Simulation summary

a single Rh adatom at a B step (with a triangular microfacet), with Zn in every second site of its edge, of Rh(111) was studied in transition-state theory on r²SCAN+rVV10 with PBEsol's prefactor (remark: this method missed its lab check on barriers; the adatom is metastable, as it's lower once it enters or rearranges the surface; the slab's magnetism may be an artefact; the added element's arrangement is assumed; the prefactor is assumed, and may be tenfold off), where its rate per path of descending the step by exchange (25 °C) equals 1.7e+08 s⁻¹, its rate per path of descending the step by exchange (100 °C) equals 1.2e+09 s⁻¹, its rate per path of descending the step by exchange (250 °C) equals 1e+10 s⁻¹ and its rate per path of descending the step by exchange (400 °C) equals 3.3e+10 s⁻¹.

a lone copper adatom at an A step on Cu(111) whose edge has magnesium in every second site was studied in transition-state theory on RPBE with r²SCAN+rVV10's prefactor (remark: the same calculation in r2SCAN+rVV10 missed its lab check on barriers; the adatom is metastable, as it's lower once it enters or rearranges the surface; the added element's arrangement is assumed; the prefactor is assumed, and may be tenfold off), where its rate per path of descending the step by exchange (25 °C) equals 4.5e+08 s⁻¹, its rate per path of descending the step by exchange (100 °C) equals 2.4e+09 s⁻¹, its rate per path of descending the step by exchange (250 °C) equals 1.6e+10 s⁻¹ and its rate per path of descending the step by exchange (400 °C) equals 4.8e+10 s⁻¹.

an isolated W adatom at a close-packed step edge of Mo(110) was studied in transition-state theory on PBEsol with r²SCAN+rVV10's prefactor (remark: the same calculation in r2SCAN+rVV10 missed its lab check on barriers; the prefactor is assumed, and may be tenfold off), where its rate per path of descending the step by exchange (25 °C) equals 93 s⁻¹, its rate per path of descending the step by exchange (100 °C) equals 10000 s⁻¹, its rate per path of descending the step by exchange (250 °C) equals 2.3e+06 s⁻¹ and its rate per path of descending the step by exchange (400 °C) equals 4.5e+07 s⁻¹.

a single W adatom at an A step (with a square microfacet) of Ru(0001) was studied in transition-state theory on PBEsol (remark: the same calculation in r2SCAN+rVV10 missed its lab check on barriers; the adatom is metastable, as it's lower once it enters or rearranges the surface; the prefactor is assumed, and may be tenfold off), where its rate per path of descending the step by exchange (25 °C) equals 520000 s⁻¹, its rate per path of descending the step by exchange (100 °C) equals 1.1e+07 s⁻¹, its rate per path of descending the step by exchange (250 °C) equals 3.8e+08 s⁻¹ and its rate per path of descending the step by exchange (400 °C) equals 2.7e+09 s⁻¹.

a single Ir adatom at a B-type step on Ir(111) with Al in every other edge site was studied in transition-state theory on PBEsol with r²SCAN+rVV10's prefactor (remark: the same calculation in r2SCAN+rVV10 missed its lab check on barriers; the adatom is metastable, as it's lower once it enters or rearranges the surface; the added element's arrangement is assumed; the prefactor is assumed, and may be tenfold off; only a scale, as the barrier is under 3 kT), where its rate per path of descending the step by exchange (25 °C) equals 4.8e+11 s⁻¹, its rate per path of descending the step by exchange (100 °C) equals 6.5e+11 s⁻¹, its rate per path of descending the step by exchange (250 °C) equals 9.3e+11 s⁻¹ and its rate per path of descending the step by exchange (400 °C) equals 1.1e+12 s⁻¹.

Co/Pt(111) (single adatom, B step, triangular microfacet) was studied in transition-state theory on PBEsol (remark: the same calculation in r2SCAN+rVV10 missed its lab check on barriers; the prefactor is assumed, and may be tenfold off), where its rate per path of descending the step by exchange (25 °C) equals 4400 s⁻¹, its rate per path of descending the step by exchange (100 °C) equals 270000 s⁻¹, its rate per path of descending the step by exchange (250 °C) equals 2.8e+07 s⁻¹ and its rate per path of descending the step by exchange (400 °C) equals 3.8e+08 s⁻¹.

Within transition-state theory on RPBE, a single Mo adatom at a close-packed step of fcc Co(100) (remark: the same calculation in r2SCAN+rVV10 missed its lab check on barriers; the adatom is metastable, as it's lower once it enters or rearranges the surface; the prefactor is assumed, and may be tenfold off) is found to have a rate per path of descending the step by exchange (25 °C) of 2200 s⁻¹, a rate per path of descending the step by exchange (100 °C) of 140000 s⁻¹, a rate per path of descending the step by exchange (250 °C) of 1.6e+07 s⁻¹ and a rate per path of descending the step by exchange (400 °C) of 2.2e+08 s⁻¹.